1. triclinic Zr₆AgO (#2): r²SCAN electrons per atom (filled shells, Zr 4d) 3.0, band centre from the Fermi level (filled shells, Zr 4d) -1.48 eV, electrons per atom (filled shells, Ag 4d) 9.7, band centre from the Fermi level (filled shells, Ag 4d) -5.38 eV, electrons per atom (filled shells, O 2p) 4.8, band centre from the Fermi level (filled shells, O 2p) -7.06 eV
2. K2ReCl4F2 (I4/mmm): r²SCAN+rVV10 electrons per atom (filled shells, K 3p) 6.0, band centre from the valence band top (filled shells, K 3p) -13.04 eV, electrons per atom (filled shells, Re 5d) 4.7, band centre from the valence band top (filled shells, Re 5d) -3.42 eV, electrons per atom (filled shells, Cl 3p) 5.5, band centre from the valence band top (filled shells, Cl 3p) -3.39 eV
3. Ni5Pt2Sb (Fmmm): r²SCAN electrons per atom (filled shells, Ni 3d) 8.9, band centre from the Fermi level (filled shells, Ni 3d) -1.94 eV, electrons per atom (filled shells, Pt 5d) 9.0, band centre from the Fermi level (filled shells, Pt 5d) -3.76 eV, electrons per atom (filled shells, Sb 5s) 1.6, band centre from the Fermi level (filled shells, Sb 5s) -11.13 eV
4. hexagonal V₄CoAuC₂ (#187): r²SCAN electrons per atom (filled shells, C 2p) 3.3, band centre from the Fermi level (filled shells, C 2p) -4.64 eV
5. LaPtCuSn2 (P21/m): r²SCAN electrons per atom (filled shells, La 5d) 2.1, band centre from the Fermi level (filled shells, La 5d) -2.36 eV, electrons per atom (filled shells, La 4f) 0.2, band centre from the Fermi level (filled shells, La 4f) -1.66 eV, electrons per atom (filled shells, Pt 5d) 9.0, band centre from the Fermi level (filled shells, Pt 5d) -3.76 eV
6. orthorhombic Ca₆Ir₂Ag (#71): r²SCAN electrons per atom (filled shells, Ir 5d) 8.8, band centre from the Fermi level (filled shells, Ir 5d) -2.00 eV, electrons per atom (filled shells, Ag 4d) 9.9, band centre from the Fermi level (filled shells, Ag 4d) -4.77 eV
7. trigonal NaCeAu₂P₂ (#164): r²SCAN electrons per atom (filled shells, Ce 5d) 2.1, band centre from the Fermi level (filled shells, Ce 5d) -3.86 eV, electrons per atom (filled shells, Ce 4f) 1.2, band centre from the Fermi level (filled shells, Ce 4f) -0.46 eV, electrons per atom (filled shells, Au 5d) 9.6, band centre from the Fermi level (filled shells, Au 5d) -5.36 eV
8. cubic NbCoRuGa (#216): r²SCAN electrons per atom (filled shells, Nb 4d) 4.1, band centre from the Fermi level (filled shells, Nb 4d) -3.24 eV, electrons per atom (filled shells, Co 3d) 7.8, band centre from the Fermi level (filled shells, Co 3d) -2.44 eV, electrons per atom (filled shells, Ru 4d) 7.4, band centre from the Fermi level (filled shells, Ru 4d) -2.84 eV
9. cubic MoAl₁₂ (#204): r²SCAN electrons per atom (filled shells, Mo 4d) 5.9, band centre from the Fermi level (filled shells, Mo 4d) -2.20 eV, electrons per atom (filled shells, Al 3p) 2.1, band centre from the Fermi level (filled shells, Al 3p) -3.86 eV
10. cubic ScMgRh₂ (#225): r²SCAN electrons per atom (filled shells, Sc 3d) 1.8, band centre from the Fermi level (filled shells, Sc 3d) -2.37 eV, electrons per atom (filled shells, Rh 4d) 8.6, band centre from the Fermi level (filled shells, Rh 4d) -2.18 eV
11. orthorhombic Dy₂B₄C (#71): r²SCAN electrons per atom (filled shells, Dy 5d) 2.0, band centre from the Fermi level (filled shells, Dy 5d) -3.42 eV, electrons per atom (filled shells, B 2p) 2.4, band centre from the Fermi level (filled shells, B 2p) -3.95 eV, electrons per atom (filled shells, C 2p) 3.3, band centre from the Fermi level (filled shells, C 2p) -4.70 eV
12. triclinic Y₃CBr₅ (#2): r²SCAN+rVV10 electrons per atom (filled shells, Y 4d) 1.8, band centre from the valence band top (filled shells, Y 4d) -4.02 eV, electrons per atom (filled shells, C 2p) 3.2, band centre from the valence band top (filled shells, C 2p) -4.57 eV, electrons per atom (filled shells, Br 4p) 5.4, band centre from the valence band top (filled shells, Br 4p) -5.35 eV